[r2SCAN] B1 HoSe, (110) facet, top layer HoSe, then HoSe: outward shift δz of outer Ho atoms with respect to mid-slab = -0.21 Å, outward shift δz of outer Se atoms with respect to mid-slab = 0.12 Å
[r2SCAN] Zr4Ni2N (space group Fd-3m), Ni and Zr on each other's sites, charge: 0: close anti-site pair energy = 0.95 eV